When YGa in Cmcm is calculated with SevenNet-l3i5 (machine-learned potential) (remark: without LO-TO splitting), the top optical phonon is 170 cm-1.